SrCa3Si8 in C222 by DFT (PBEsol) -> energy relative to the composition-weighted average of SrSi2 and CaSi2 in their I41/amd forms 3.892 meV per atom
Ta4Zn5 in I4/mmm, no. 139, neutral vacancy on the zinc sublattice (V_Zn) (14-fold site), 27-atom cell, Ta-rich by PET-OMat-S (machine-learned potential) -> defect formation energy 1.55 eV
ordered MoS1.5Se0.5 in Pmn2_1, no. 31, neutral vacancy on the molybdenum sublattice (V_Mo) (next to 3 S and 3 Se), 24-atom cell, from the pure elements by r2SCAN+rVV10 (remark: doubtful: it includes the strain energy of another functional's geometry) -> defect formation energy 6.06 eV
ZrTiSeSO4, two-dimensional (2D) nanosheet by HSEsol (remark: doubtful) -> ionisation energy 6.39 eV
MoReS2Te2 in Cm, no. 8, two-dimensional (2D) nanosheet, 2 layers by PBE+D3(BJ) -> N(E) within ~0.2 eV of E_F 0.429 states/eV per atom
ordered Si0.5Ge0.5 in P2_1/m, no. 11, arsenic replacing germanium (As_Ge) (next to 3 Ge and 1 Si), under +2% of biaxial strain in the (001) plane ({110} on the underlying cubic axes), 1 in 16 by DFT (LDA) (remark: doubtful: it includes the strain energy of another functional's geometry) -> substitutional energy 0.51 eV
PdCo2Si6(10-10) slab in P-3m1, no. 164, 6.5 Å film by CHGNet 0.3.0 (machine-learned potential) -> surface energy σ 1.11 J m⁻²
α-molybdenum diboride by DFT (LDA) (remark: doubtful: it includes the strain energy of another functional's geometry) -> formation energy -0.34 eV atom⁻¹ [lab value: formation enthalpy -96.2 kJ/mol (hexagonal, 298 K)]
CaBGeP, film with its surfaces parallel to the (100) planes, about 8 Å thick (on the ordered crystal's own axes) by DFT (LDA) -> theoretical energy band gap 0.00 eV
rhombohedral chromic bromide, two-dimensional (2D) nanosheet, 2 layers by DFT (LDA) -> conduction band minimum below the vacuum level 5.13 eV
ordered Hf0.5Ti0.5N in P4/mmm, no. 123, arsenic replacing nitrogen (As_N) (next to 4 Hf and 2 Ti), 25% As by AM05 -> N(E) within ~0.4 eV of E_F 0.549 states/eV per atom
Fe5Ni in Cmmm, no. 65 by AM05 (remark: doubtful: it includes the strain energy of another functional's geometry) -> formation energy 0.01 eV atom⁻¹
Al2Si2O7(001) slab in C2/c, no. 15, 4.4 Å film by DFT (PBEsol) -> surface energy σ 1.53 J m⁻²
CaMg2S3O12 in P6_3/m, no. 176, lithium replacing magnesium (Li_Mg), 1 in 4 by MACE-MPA-0 (machine-learned potential) -> substitutional energy 2.44 eV
dicesium oxide(001) slab in Pnnm, no. 58, 6.3 Å film by PET-MAD-S 1.6 (machine-learned potential) -> surface energy σ 0.33 J m⁻²
Si3GeSn2(100) slab in Imm2, no. 44, 6.2 Å film, hydrogen-capped by hybrid DFT (HSE06) -> ionisation energy 4.97 eV
InGa3Al2N6 in P3m1, no. 156, neutral oxygen interstitial (O_i), 36-atom cell by PBE0@PBE -> theoretical largest gap near E_F 2.961 eV, theoretical E_gap (HOMO-LUMO) 2.961 eV
Cs2PdCl4 in P4/mmm, neutral Cs vacancy, 28-atom cell by DFT (PBEsol) -> total spin moment per cell 0.999 Bohr magnetons, largest atomic spin magnetic moment 0.138 Bohr magnetons
Mo3S4Se2, neutral sulfur-on-selenium antisite (S_Se) (site 2 of 2) in a sheet, 27-atom cell by RPBE (remark: doubtful) -> ionisation energy 5.54 eV
gallium sesquitelluride in Cc, no. 9 by DFT (LDA) -> shortest nearest-neighbor distance 2.538 angstrom
calcite-type magnesium carbonate, neutral vacancy on the oxygen sublattice (V_O), 40-atom cell by DFT (r2SCAN) -> average outward relaxation of the first-neighbor shell around the defect -0.168 angstrom, greatest distance moved by any host atom 0.168 angstrom
TaNb2W4Al in P4/mmm, no. 123, neutral tantalum-on-tungsten antisite (Ta_W), 32-atom cell by DFT (r2SCAN) -> greatest distance moved by any host atom 0.050 angstrom
CsPbBrCl2 perovskite in P4/mmm, no. 123 by PET-OMAD-S (machine-learned potential) -> formation energy -1.49 eV atom⁻¹
zirconium(III) nitride, film with its surfaces parallel to the (10-10) planes, about 11 Å thick, with As for the outermost N by WC (remark: doubtful) -> N(E) within ~0.2 eV of E_F 0.403 states/eV per atom